Calculated properties

Task: estimate the rev-vdW-DF2 result for PtSSe (P$\bar{3}$m1, no. 164).
Answer: density of states within about 0.2 eV of the Fermi level 0.173 states/eV per atom

Q: What does EAM (force field) give for a (100) slab of Mg-Ag-Cu compound Mg$_4$AgCu (I422, no. 97) (9.7 Å thick layer)?
A: The surface energy is 0.6 J/m².

Q: What does r2SCAN give for a (100) slab of Ti-Ir-Zn compound TiIrZn$_2$ (P2$_1$/m, no. 11) (9.9 Å thick layer)?
A: The density of states within about 0.2 eV of the Fermi level is 0.578 states/eV per atom.

Task: estimate the r2SCAN result for a neutral Zn interstitial in MgZn3S2Se2 (P3m1) (64-atom cell).
Answer: net spin moment of the cell 0.000 μB and largest spin moment on one atom 0.000 μB

Task: estimate the HSE06 result for Sn substituting for Zn in ZnGeO3 (Pnma) (1 in 8).
Answer: calculated widest gap near the Fermi level 2.489 eV and calculated gap between filled and empty levels 1.060 eV

Task: estimate the PBEsol result for Ag$_{\mathrm{Au}}^{0}$ (next to 8 Ag and 4 Au) in Au-Ag compound Au$_3$Ag$_2$ (P4/m, no. 83) (cell size N$_{atoms}$ = 30).
Answer: density of states within about 0.4 eV of the Fermi level 0.248 states/eV per atom

Q: What does BLYP give for Co$_{\mathrm{Ta}}$ (10-fold site) in ditantalum silicide (Ta$_2$Si) (Pnma, no. 62) (1/16 substitution)?
A: The density of states within about 0.4 eV of the Fermi level is 0.503 states/eV per atom, the spin polarisation near the Fermi level is -7.99 %, the net spin moment of the cell is 1.124 μB and the largest spin moment on one atom is 0.809 μB.

Q: What does MACE-MPA-0 (machine-learned potential) give for Fe$_{\mathrm{In}}$ in indium phosphide (InP) (1/16 substitution)?
A: The substitution energy is 1.1 eV.